First-principles data

1. Ga/Nb-substituted CaTiO₃ in the perovskite structure (1 Ti-site Ga and 1 Ti-site Nb per 8 f.u.), lowest arrangement found, stress-free, space group P1, pseudocubic axes a ≤ b ≤ c, single domain at 0 K and fixed strain: r2SCAN+rVV10 with PBEsol's Born charges and ε∞ (remark: this method missed its lab check; functionals disagree on how polar it is; the cell is polar, so this may be a frozen ferroelectric's response; r2SCAN+rVV10 overestimates undoped CaTiO3's permittivity) dielectric constant along b between fields of ±1 MV/cm 149, induced polarization ΔPb at 1 MV/cm (E ∥ b, polarity with the weaker response) 11.80 μC cm⁻², stored energy density at 1 MV/cm along the b axis for the stiffer field polarity 4.47 J/cm³, induced polarization ΔP at E = 1 MV/cm in the more polarizable sense of b 14.38 μC cm⁻², charged energy density for a b-axis field of 1 MV/cm with the dielectrically softer polarity 4.85 J/cm³
2. MgO (halite structure), (001) film at +1% biaxial strain, space group I4/mmm, pseudocubic axes a ≤ b, single domain at 0 K and fixed strain: r2SCAN+rVV10 with PBEsol's Born charges and ε∞ (remark: not checked against measurements; r2SCAN+rVV10 misses the rise in permittivity seen in real (Be,Mg)O films) relative permittivity normal to the film between −1 and +1 MV/cm 8.69, P_ind normal to the film (E = 1 MV/cm) 0.68 μC cm⁻², energy-storage density W at 1 MV/cm normal to the film 0.34 J/cm³
3. anatase TiO₂:F (4 F replacing O, 1 Ti vacancy, 16-formula-unit cell), lowest arrangement found, stress-free, space group C2, the ideal anatase cell's axes a ≤ b, single domain at 0 K and fixed strain: DFT (PBEsol) (remark: the same calculation in r2SCAN+rVV10 missed its lab check) dielectric constant along b between fields of ±1 MV/cm 61.2, induced polarization ΔPb at 1 MV/cm (E ∥ b, polarity with the weaker response) 5.17 μC cm⁻², stored energy density at 1 MV/cm along the b axis for the stiffer field polarity 2.53 J/cm³, induced polarization ΔP at E = 1 MV/cm in the more polarizable sense of b 5.49 μC cm⁻², charged energy density for a b-axis field of 1 MV/cm with the dielectrically softer polarity 2.73 J/cm³
4. rutile TiO2 with 1 Pb for Ti and 2 interstitial H in 8 formula units, lowest arrangement found, stress-free, space group Cm, the ideal rutile cell's axes a ≤ b, single domain at 0 K and fixed strain: DFT-LDA (remark: the same calculation in r2SCAN+rVV10 missed its lab check; undoped rutile TiO2 comes out much too soft) dielectric constant along b between fields of ±1 MV/cm 51.5, induced polarization ΔPb at 1 MV/cm (E ∥ b, polarity with the weaker response) 4.40 μC cm⁻², stored energy density at 1 MV/cm along the b axis for the stiffer field polarity 2.18 J/cm³, induced polarization ΔP at E = 1 MV/cm in the more polarizable sense of b 4.54 μC cm⁻², charged energy density for a b-axis field of 1 MV/cm with the dielectrically softer polarity 2.27 J/cm³
5. Ruddlesden–Popper (RP) compound Ba₂SnO₄, stress-free, space group I4/mmm, the ideal Ruddlesden-Popper cell's axes a ≤ b, single domain at 0 K and fixed strain: DFT (PBEsol) (remark: not checked against measurements) dielectric constant along b between fields of ±1 MV/cm 22.8, induced dielectric polarization P_ind (E ∥ b, 1 MV/cm) 1.93 μC cm⁻², dielectric energy density at an applied field of 1 MV/cm in the b direction 0.95 J/cm³
6. anatase TiO₂:La (2 La replacing Ti, 1 O vacancy, 12-formula-unit cell), lowest arrangement found, stress-free, space group P1, the ideal anatase cell's axes a ≤ b, single domain at 0 K and fixed strain: DFT (PBEsol) (remark: the same calculation in r2SCAN+rVV10 missed its lab check; the anatase cell is partly reconstructed) dielectric constant along a between fields of ±1 MV/cm 35.1, induced polarization P_ind (1 MV/cm, E ∥ a, stiffer sense) 3.01 μC cm⁻², energy storage density (ESD) at 1 MV/cm in the stiffer of the ±a directions 1.50 J/cm³, P(1 MV/cm) − P(0) along a in the softer sense 3.03 μC cm⁻², energy-storage density W at E = 1 MV/cm (E ∥ a, softer sense) 1.52 J/cm³
7. rutile TiO2 with 4 Ga for Ti and 4 Sb for Ti in 8 formula units, lowest arrangement found, stress-free, space group P-421m, the ideal rutile cell's axes a ≤ b, single domain at 0 K and fixed strain: DFT-LDA (remark: the same calculation in r2SCAN+rVV10 missed its lab check; undoped rutile TiO2 comes out much too soft) dielectric constant along b between fields of ±1 MV/cm 13.6, induced dielectric polarization P_ind (E ∥ b, 1 MV/cm) 1.12 μC cm⁻², dielectric energy density at an applied field of 1 MV/cm in the b direction 0.56 J/cm³
8. anatase modification of TiO₂, (001) film strained 50% of the way to the lattice of CaRuO3, space group I41/amd, the ideal anatase cell's axes a ≤ b, single domain at 0 K and fixed strain: r2SCAN+rVV10 with PBEsol's Born charges and ε∞ (remark: this method missed its lab check) relative permittivity normal to the film between −1 and +1 MV/cm 27.6, P_ind normal to the film (E = 1 MV/cm) 2.35 μC cm⁻², energy-storage density W at 1 MV/cm normal to the film 1.18 J/cm³
9. Ruddlesden–Popper (RP) compound Ca₃Zr₂O₇, (001) film at -2% biaxial strain, space group Cmc21, the ideal Ruddlesden-Popper cell's axes a ≤ b, single domain at 0 K and fixed strain: r2SCAN+rVV10 with PBEsol's Born charges and ε∞ (remark: not checked against measurements) relative permittivity normal to the film between −1 and +1 MV/cm 26.7, P_ind normal to the film (E = 1 MV/cm) 2.27 μC cm⁻², energy-storage density W at 1 MV/cm normal to the film 1.13 J/cm³
10. a (100) superlattice of anatase TiO2 and SiO2, 1 and 1 cation planes in turn, stress-free, space group P21/m, the ideal anatase cell's axes, single domain at 0 K and fixed strain: r2SCAN+rVV10 with PBEsol's Born charges and ε∞ (remark: this method missed its lab check) relative permittivity perpendicular to the layers, evaluated between ±1 MV/cm 15.3, field-induced out-of-plane polarization at 1 MV/cm 1.26 μC cm⁻², Wst (1 MV/cm, E ⊥ layers) 0.63 J/cm³
11. Hf-substituted rutile TiO₂ (1 Hf_Ti per 8-f.u. cell), (001) film at -2% biaxial strain, space group C2/m, the ideal rutile cell's axes a ≤ b, single domain at 0 K and fixed strain: r2SCAN+rVV10 with PBEsol's Born charges and ε∞ (remark: this method missed its lab check; undoped rutile TiO2 comes out much too soft) relative permittivity normal to the film between −1 and +1 MV/cm 218, P_ind normal to the film (E = 1 MV/cm) 19.21 μC cm⁻², energy-storage density W at 1 MV/cm normal to the film 8.25 J/cm³
12. B1 MgO with 1 substitutional Be on the Mg sublattice per 16-formula-unit supercell, (001) film clamped to the lattice of TiN, space group Cm, pseudocubic axes a ≤ b, single domain at 0 K and fixed strain: r2SCAN+rVV10 with PBEsol's Born charges and ε∞ (remark: not checked against measurements; r2SCAN+rVV10 misses the rise in permittivity seen in real (Be,Mg)O films) relative permittivity normal to the film between −1 and +1 MV/cm 8.99, P_ind normal to the film (E = 1 MV/cm) 0.71 μC cm⁻², energy-storage density W at 1 MV/cm normal to the film 0.35 J/cm³
13. (100)-oriented TiO₂/GeO₂ superlattice in the rutile structure, 2 and 1 cation planes in turn, stress-free, space group Pnnm, the ideal rutile cell's axes, single domain at 0 K and fixed strain: r2SCAN+rVV10 with PBEsol's Born charges and ε∞ (remark: this method missed its lab check; undoped rutile TiO2 comes out much too soft) relative permittivity perpendicular to the layers, evaluated between ±1 MV/cm 36.0, field-induced out-of-plane polarization at 1 MV/cm 3.10 μC cm⁻², Wst (1 MV/cm, E ⊥ layers) 1.55 J/cm³
14. SrTiO₃–LaAlO₃ perovskite superlattice with (001) orientation, 3 and 1 cation planes in turn, stress-free, space group P4bm, pseudocubic axes a ≤ b, single domain at 0 K and fixed strain: DFT-LDA (remark: the same calculation in r2SCAN+rVV10 missed its lab check; omits the quantum motion that keeps real SrTiO3 non-polar) relative permittivity perpendicular to the layers, evaluated between ±1 MV/cm 37.8, polarization induced by 1 MV/cm (normal to the layers, in the stiffer sense) 3.19 μC/cm², energy density stored at 1 MV/cm (normal to the layers, in the stiffer sense) 1.58 J/cm³, polarization induced by 1 MV/cm (normal to the layers, in the softer sense) 3.33 μC/cm², energy density stored at 1 MV/cm (normal to the layers, in the softer sense) 1.68 J/cm³
15. rutile TiO₂, stress-free, space group I212121, the ideal rutile cell's axes a ≤ b, single domain at 0 K and fixed strain: DFT (PBEsol) (remark: the same calculation in r2SCAN+rVV10 missed its lab check; its symmetry isn't settled; undoped rutile TiO2 comes out much too soft) secant permittivity along c between ±1 MV/cm 415, induced polarization along c at 1 MV/cm 36.67 μC cm⁻², stored energy density U under an electric field of 1 MV/cm along c 11.54 J/cm³
16. perovskite (SrTiO₃)_4 containing 1 substitutional Ba at Sr positions, (001) film clamped to the lattice of SrRuO3, space group Pm, pseudocubic axes a ≤ b, single domain at 0 K and fixed strain: DFT (PBEsol) (remark: the same calculation in r2SCAN+rVV10 missed its lab check; for one orientation of the dopants; seems to include a switch that may be irreversible; the cell is polar, so this may be a frozen ferroelectric's response; omits the quantum motion that keeps real SrTiO3 non-polar) relative permittivity normal to the film between −1 and +1 MV/cm 322, out-of-plane induced polarization at 1 MV/cm (stiffer sense) 5.77 μC cm⁻², stored energy density U (E = 1 MV/cm, out of plane, stiffer polarity) 2.55 J/cm³